Simulation summary

crystal & space group & system & functional & remark & result \\
\hline
Ti-Ta-Nb-Mo compound TiTaNbMo$_{6}$ & P312 & - & PBEsol & - & D(E) averaged from about 0.2 eV below to about 0.2 eV above E$_{F}$ 0.705 states/eV per atom \\
YSb (yttrium antimonide) & P4/mmm & - & PBEsol+SOC & - & D(E) averaged from about 0.2 eV below to about 0.2 eV above E$_{F}$ 0.883 states/eV per atom \\
TiSi & Cmmm & +1.5% uniaxial strain along [001], other dimensions held & WC & - & D(E) averaged from about 0.2 eV below to about 0.2 eV above E$_{F}$ 0.553 states/eV per atom; ⟨v$_{F}$⟩ 4.246 10⁵ m/s \\
Sc3Pd2Ga4 & P-6 & - & rev-vdW-DF2 & - & D(E) averaged from about 0.2 eV below to about 0.2 eV above E$_{F}$ 0.372 states/eV per atom \\
V2Cr2Al5 & Immm & -1% biaxial strain in the (001) plane & r2SCAN & - & D(E) averaged from about 0.2 eV below to about 0.2 eV above E$_{F}$ 0.521 states/eV per atom; degree of spin polarisation around E$_{F}$ -28.90 %; highest spin moment of any atom 3.118 Bohr magnetons; ΔE vs. the undeformed cell 7.771 meV atom⁻¹; average of the two in-plane principal stresses (tension taken as positive) -2.731 GPa \\
Y$_{5}$ScFe$_{2}$O$_{2}$ (yttrium scandium iron oxide) & Amm2 & constrained to the Y$_{5}$ScGa$_{2}$O$_{2}$ lattice & r2SCAN & - & D(E) averaged from about 0.2 eV below to about 0.2 eV above E$_{F}$ 0.635 states/eV per atom; degree of spin polarisation around E$_{F}$ -5.68 %; highest spin moment of any atom 2.497 Bohr magnetons \\
Ni-In-Bi compound Ni$_{3}$In$_{2}$Bi & P6/mmm & - & HSE06 & - & D(E) averaged from about 0.2 eV below to about 0.2 eV above E$_{F}$ 0.375 states/eV per atom \\
Au-Cu compound AuCu & Pm$\bar{3}$m & - & r2SCAN+D3(BJ) & - & D(E) averaged from about 0.2 eV below to about 0.2 eV above E$_{F}$ 0.291 states/eV per atom; ⟨v$_{F}$⟩ 11.26 10⁵ m/s \\
V5Se2S2 & C2/m & +1.2% biaxial strain in the (001) plane & PBEsol & - & D(E) averaged from about 0.2 eV below to about 0.2 eV above E$_{F}$ 0.671 states/eV per atom; ΔE vs. the undeformed cell 3.356 meV atom⁻¹; average of the two in-plane principal stresses (tension taken as positive) 3.099 GPa \\
Mn2GaAl & P4/mmm & - & HSE03 & - & D(E) averaged from about 0.2 eV below to about 0.2 eV above E$_{F}$ 0.377 states/eV per atom; degree of spin polarisation around E$_{F}$ -47.29 %; highest spin moment of any atom 3.502 Bohr magnetons \\
In$_{4}$NAs$_{3}$ & Pmm2 & ε$_{biax}$ = +1.5% in the (001) plane, all other strains zero & r2SCAN & - & D(E) averaged from about 0.2 eV below to about 0.2 eV above E$_{F}$ 0.029 states/eV per atom; ΔE vs. the undeformed cell 4.737 meV atom⁻¹; average of the two in-plane principal stresses (tension taken as positive) 2.112 GPa \\
CsCl-type PdAl & - & under biaxial strain of +0.8% in the (001) plane & optB88-vdW & - & D(E) averaged from about 0.2 eV below to about 0.2 eV above E$_{F}$ 0.322 states/eV per atom; ⟨v$_{F}$⟩ 10.46 10⁵ m/s \\
Ru-Cu-Al compound RuCu$_{3}$Al$_{5}$ & I$\bar{4}$m2 & -1.2% strain applied along the [100] axis & PBEsol & - & D(E) averaged from about 0.2 eV below to about 0.2 eV above E$_{F}$ 0.465 states/eV per atom; ΔE vs. the undeformed cell 0.814 meV atom⁻¹; uniaxial stress (+ tensile, − compressive) -1.190 GPa \\
tetragonal BaNi$_{2}$As$_{2}$ & - & - & r2SCAN & - & D(E) averaged from about 0.2 eV below to about 0.2 eV above E$_{F}$ 0.720 states/eV per atom \\
Ba$_{2}$NiZn$_{3}$Si$_{2}$ (barium nickel zinc silicide) & P3m1 & - & SG4 & - & D(E) averaged from about 0.2 eV below to about 0.2 eV above E$_{F}$ 0.525 states/eV per atom \\
ZrAl3-type Pd$_{3}$In & - & - & LDA & doubtful: the average over energy may be far from the value at the Fermi level itself, and can even change the other way & D(E) averaged from about 0.2 eV below to about 0.2 eV above E$_{F}$ 0.519 states/eV per atom \\